a-InGaZnO4 (cooling rate 270 K/ps), O atom (bonded to 1 In, 1 Ga and 1 Zn; to 2 In and 1 Ga without the defect; 2.22 Å from the defect) at an O vacancy with one H 4.6 Å away (charge +1; as H on metal; the missing O was bonded to 1 In and 3 Zn; the metals nearest to the vacant site are Zn at 1.9 Å, Zn at 2.3 Å, In at 2.6 Å, Zn at 2.9 Å and Ga at 3.2 Å)
functional: r2SCAN
remark: not checked against measurements; a learned potential made the glass; includes a lasting rearrangement of the glass; without the cell's charged background, about 0.2 eV higher per unit of positive charge; with the core hole its sign may differ
O 1s BE shift (initial state only) vs. mean O BE of the defect-free film: -0.47 eV
O 1s binding energy shift without final-state effects, relative to the same atom in the absence of the defect: -0.69 eV

w-ZnS:Cd with Cd at 50% of cation sites, stress-free, one quasi-random Zn24Cd24S48 cell
functional: r2SCAN+rVV10
remark: not checked against measurements
open-circuit longitudinal sound velocity along the c axis: 5.14 km s⁻¹

Co(CH3C(O)CC(CH3)O) adsorbed on Co/Si-terminated CoSi2(110)
functional: optB88-vdW//rev-vdW-DF2
remark: the same calculation in rev-vdW-DF2 missed its lab check
ΔE_f [Co(s), CH4(g), H2O(g), H2(g) reference]: 3.30 eV

amorphous Ga-Zn-O with Ga:Zn = 2:1, O atom (bonded to 1 Ga and 2 Zn at 1.80 to 1.92 Å), defect-free, quenched sample 6
functional: r2SCAN with semicore states
remark: such values missed their lab check; a learned potential made the glass
¹⁷O C_Q: 5.72 MHz

dissociation of adsorbed SiCl2CH3 into adsorbed SiClCH3 and Cl on Mo/Si-terminated tetragonal MoSi2(110)
functional: optB88-vdW//rev-vdW-DF2
remark: not checked against measurements
reaction energy E_rxn, non-interacting separate adsorbates: -0.20 eV

Si–N bond cleavage in SiF3-NHCH3 (a cluster model of SiCN) by HF together with H3O⁺ in aqueous solution, 3 further explicit waters, etchant at 1 mol/L, its parts already together, associative path
functional: LC-ωPBE-D3(BJ)/SMD//B3LYP-D4
remark: this method missed its lab check
G_rel of the reactant complex (RC) at 25 °C, with the infinitely separated reactants set to zero: 38.9 kJ mol⁻¹
Gibbs free energy of the first intermediate (adduct) relative to the separated reactants at 25 °C: -30.6 kJ mol⁻¹
ΔG(separated reactants → adduct Int2) at 25 °C: -73.1 kJ mol⁻¹
G(TS3, Si-N breaking + H transfer) − G(separated reactants) at 25 °C: 6.2 kJ mol⁻¹
free energy of the product complex with respect to the isolated reactants at 25 °C: -109.8 kJ mol⁻¹

amorphous 2:1:2 indium-gallium-zinc oxide, O atom (bonded to 1 Ga and 2 Zn; to 1 In, 1 Ga and 2 Zn without the defect; 3.36 Å from the defect) at an O vacancy with one H 2.1 Å away (charge -1; as H on metal; the missing O was bonded to 3 In and 1 Zn; the metals nearest to the vacant site are Zn at 1.7 Å, In at 1.7 Å, In at 2.1 Å, In at 2.6 Å and Zn at 3.6 Å)
functional: r2SCAN
remark: such values missed their lab check; a learned potential made the glass; it may ionize in a larger cell; metals trap two of the electrons, and in HSE06 such forms are almost never as stable as charge +1; the sign means little, as η is near 1
¹⁷O C_Q: 2.82 MHz
quadrupole asymmetry parameter η: 0.91

w-Al0.67Sc0.33N(0001) capacitor (Mo(110) electrodes, shorted, V = 0), 8 cation planes thick, ordered alloy with zigzag chains of the rarer cation, bcc Mo strained to fit the film, abrupt single-domain model, with Hf in place of all the outermost cations at its top interface, polarized toward the top interface, planes counted from the interface that the polarization points away from
functional: r2SCAN+rVV10
remark: not checked against measurements
layer-averaged cation Bader charge (cation layer 7): 2.23 e
layer-averaged cation Bader charge (cation layer 8): 1.81 e

Co (P63/mmc), (2-1-10) surface, unreconstructed, terrace ending in a close pair of planes, vicinal to (10-10), lowest-energy edge termination in PBEsol, whose least coordinated atom is Co with 7 neighbours
functional: r2SCAN+rVV10 on rescaled PBEsol geometries
remark: not checked against measurements
work function φ: 4.6 eV
lab value: Co (hcp, P63/mmc): work function 5 eV

niobium nitride NbN (Fm-3m), in compression along [110], other stresses relaxed
functional: r2SCAN
remark: in r2SCAN the structure is unstable, or nearly so, even before it's strained
Nb-N bond length (most elongated or least shortened bond) under a compressive strain of 6.5%: 2.203 Å
Nb-N bond length (most elongated or least shortened bond) under a compressive strain of 7%: 2.198 Å
Nb-N bond length (most elongated or least shortened bond) under a compressive strain of 8%: 2.191 Å

MFM capacitor at V = 0 (film: Pca21 Hf0.5Zr0.5O2 (001), both electrodes: TiN (111) with N termination), 8 cation planes thick, ordered alloy, rock-salt TiN strained to fit the film, abrupt single-domain model, polarization counted from cubic fluorite, with 1 O removed for each outermost cation at its top interface, polarized away from the top interface
functional: TASK on r2SCAN+rVV10 geometries
remark: not checked against measurements; an electrode reconstructed in the reference capacitor
change in the top electron barrier on going from the stoichiometric to the off-stoichiometric interface: -0.55 eV

clean m-HfO2(001), C atom (bonded to H, 2 C and Ru; one of 8 alike) of intact adsorbed RuCp2, coverage 0.95 per nm²
functional: HSE06 ΔSCF on r2SCAN+rVV10 geometries
remark: not checked against measurements; the surface is metastable, as it has a lower form; a bond of the surface opens
core-level C 1s binding-energy shift (relative to C bonded to H, 2 C and Ru in gaseous RuCp2): 0.58 eV